Computed values

Crystal	Symmetry	System	Functional	Remark	Result
KSnH	P-1	In substituting for Sn, 1 in 12	r²SCAN	-	unit-cell edge length a 4.653 angstrom; b 5.470 angstrom; lattice constant c 7.101 angstrom; average nearest-neighbor distance at the doped site 1.867 angstrom; relative change in volume per atom 0.708 %
AcCuO6Te	P312	-	r2SCAN+D3(BJ)	doubtful: it includes the strain energy of another functional's geometry	ΔHf -1.86 eV per atom
In2OY4	I4/mmm	-	r²SCAN	-	unit-cell edge length a 4.631 angstrom; lattice constant c 16.45 angstrom
ordered Sb2S0.5Te2.5	-	neutral Te vacancy (site 5 of 5) in a sheet, 20 atoms/cell	HISS	doubtful	VBM depth below vacuum 4.94 eV
ordered Mg0.125Cd0.125Zn0.75O	P3m1	neutral Zn vacancy (site 2 of 2), 32-atom host supercell, chemical potentials taken from the elemental phases	HSE	doubtful: it includes the strain energy of another functional's geometry	defect formation enthalpy ΔHf 6.77 eV
zinc gallate spinel	-	Se substituting for Zn, on 1 of 4 sublattice sites	PBEsol+D3(BJ)	doubtful: it includes the strain energy of another functional's geometry	energy of substitution 4.74 eV
ordered BeHg0.5Zn1.5S3	C2	-	MS1	-	orientationally averaged effective hole mass (harmonic average) 0.534 m_0
Y6ZnSe5	C2/m	-	r²SCAN	-	average DOS within approximately ±0.4 eV of the Fermi level 0.345 states/eV per atom